r2SCAN gives Cd migration by the interstitial mechanism in Ta2C (P-3m1) a transition-state cadmium magnetic moment of 0 μB, a transition-state relaxation volume of 28.9 Å^3 and a minimum Cd-Ta distance at the transition state of 2.22 Å.
harmonic transition-state theory on r²SCAN+rVV10//rev-vdW-DF2 predicts that MoF₅(ads) → MoF₄(ads) + F(ads) on Si-terminated Mo₃Si(110) at an F precoverage of 14.8 nm⁻² (1.35 nm² surface supercell) (remark: the same calculation in rev-vdW-DF2 missed its lab check on clean surfaces' barriers; the surface itself rearranges; an adsorbed state may be short-lived; the layer has a lower arrangement that the search missed; the layer rearranges into a higher form than its reference, and a lower one may exist; may include a further rebuilding of the surface; only an estimate, as no saddle converged; may be too fast, as any rise to the separated fragments isn't counted) has a 200 °C forward rate constant, log10(k/s⁻¹) of -3.1, a 300 °C forward rate constant, log10(k/s⁻¹) of -0.5 and a 400 °C forward rate constant, log10(k/s⁻¹) of 1.4.
LAK on r²SCAN geometries gives a Ga atom (bonded to 4 O; 3.84 Å from the defect) at interstitial H (charge -1; as H on metal; nearest metals Ga at 1.6 Å, Ga at 2.3 Å, Ga at 2.8 Å, Ga at 2.9 Å and Zn at 3.0 Å) in non-crystalline Ga-Zn oxide of metal composition Ga:Zn = 5:1 (remark: such values missed their lab check; a learned potential made the glass; usually not the lowest form at this charge) a ⁷¹Ga quadrupolar coupling constant C_Q of 16.0 MHz.
HISS + transition-state theory with a kT/h prefactor gives an N vacancy near the pseudomorphic Al₀.₂₅Ga₀.₇₅N/GaN(0001) interface (0.9 Å into the GaN from interface 2, the N face, (000-1), of GaN against Al0.25Ga0.75N, total charge +2, reaction: H in the N vacancy → the vacancy + H on a nearby anion) (remark: one path at one site in one model; not checked against measurements) a base-10 logarithm of the zero-point-corrected forward rate in s⁻¹ at 125 °C of -19.8, a base-10 logarithm of the zero-point-corrected forward rate in s⁻¹ at 400 °C of -6.2, a log10 kr (s⁻¹, ZPE-corrected, T = 125 °C) of 2.2 and a log10 kr (s⁻¹, ZPE-corrected, T = 400 °C) of 6.8.